{"formula": "atomic O adsorbed on Ru(0001) precovered with 7.5 O per nm²", "case": "1.59 nm² cell", "xc": "rev-vdW-DF2", "net Bader charge of the adsorbate [e]": -0.77, "change in surface work function after adsorption [eV]": 0.11, "harmonic ν_max of the adsorbate [1/cm]": 566}